Calculated properties

DD-r2SCAN gives N at the O position in HZO (#7) (O site, 2 Hf + 2 Zr neighbours at a mean 2.19 Å, net moment 1 μB at charge +4 and 0 μB at charge +3) (remark: it has rearranged away from the named sites; one charge is never the lowest (negative U); the host also self-traps holes; from an extrapolated curve; such barriers missed their lab check, and real ones can be far lower) an E_b,p (classical, CC diagram, q = +3 before capture) of 0.00 eV.
HSE06-D3(BJ)//r2SCAN+rVV10 predicts that the reaction Ca(OCH3)* + F* → Ca vacancy + CaF(OCH3)(g) at a top Ca atom (originally bonded to 7 F) on CaF2(111) surface (simulation cell with a 1.52 nm² cross-section parallel to the surface) (remark: not checked against measurements) has an energy to desorb the etch product of 6.38 eV.
RPBE//rev-vdW-DF2 gives the reaction RuCp2(g) + CH3OH(g) → Ru(s) + 2 CpH(g) + HCHO(g) (remark: this method missed its lab check, putting depositions too far uphill) a free energy of reaction, ΔG_r, at 200 °C and a partial pressure of 1 bar for each gas of 0.07 eV and a free energy of reaction, ΔG_r, at 300 °C and a partial pressure of 1 bar for each gas of -0.12 eV.
HSE06 on r2SCAN geometries gives a Ga atom (bonded to 4 O; 2.86 Å from the defect) at interstitial H (charge -1; as a hydroxyl; nearest metals Ga at 2.4 Å, Zn at 2.5 Å, Ga at 2.7 Å, Zn at 2.8 Å and Ga at 2.9 Å) in amorphous oxide of Ga and Zn in the atomic ratio 2:1 (remark: such values missed their lab check; a learned potential made the glass; metals trap two of the electrons; includes a lasting rearrangement of the glass) a nuclear quadrupole coupling constant C_Q of ⁷¹Ga of 13.7 MHz.